DFT results

We ran DFT (PBEsol) on SrO in the rock-salt structure with Ba occupying 2 of the 16 Sr sites in the cell (one quasi-random cell, stress-free, space group Fmmm, pseudocubic axes a ≤ b ≤ c) (remark: the same calculation in PBEsol on the r2SCAN+rVV10 structure missed its lab check) and found that its optical permittivity along a is 3.93, its optical permittivity along b is 3.93 and its optical permittivity along c is 3.93.

When the aqueous cleavage of the Si-Sb bond of Si(OH)3-SbH2 (a cluster model of antimony-doped silicon) by F⁻ (3 additional explicit water molecules, 1 M etchant, associative mechanism) is calculated with LC-ωPBE-D3(BJ)/SMD//B3LYP-D4 (remark: this method missed its lab check; no saddle was found, so a constrained structure stands in for it), the Gibbs energy of the second transition state relative to the separated reactants (Si-Sb breaks, 25 °C) is 32.6 kJ/mol.

We ran DD-PBE0 on HSE06 geometries on Ga on Si's site next to interstitial H in zinc-blende SiGe (space group F-43m) (an ordered alloy, charge -1, spin 1/2, about Cs symmetry, nucleus: Si with 1 H at 1.58 Å and 3 Ge at 2.37 Å, with the most spin) (remark: this charge is never the stable one; probably depends on the cell's size; the isotropic part lacks core polarization) and found that its isotropic ²⁹Si hyperfine coupling a is -55.0 MHz and its axial ²⁹Si hyperfine coupling b (A∥ = a + 2b) is -15.1 MHz.

We ran r2SCAN meta-GGA on an O atom (bonded to 2 In and 1 Zn; 2.66 Å from the defect) at interstitial H (charge -1; as H on metal; nearest metals Ga at 1.6 Å, Ga at 1.9 Å, Zn at 3.1 Å, In at 3.1 Å and Ga at 3.4 Å) in amorphous mixed oxide of indium, gallium and zinc in the atomic proportions 2:1:2 (remark: such values missed their lab check; a learned potential made the glass; usually not the lowest form at this charge; includes a lasting rearrangement of the glass) and found that its quadrupole coupling C_Q of ¹⁷O is 2.48 MHz and its field-gradient asymmetry η is 0.79.